Simulation summary

crystal	space group	case	theory	nearest-neighbor distance averaged over all atoms [Å]	film thickness measured between the outermost atomic centers [Å]	minimum distance between any two atoms [Å]
CoFe	P2/c	(001) slab, 8.0 Å film	DFT (PBEsol)	2.335	6.664	2.265
CsCl-type LiAg	Pm-3m	(110) surface, 13.5 Å film	DFT (PBE)	2.724	11.57	2.663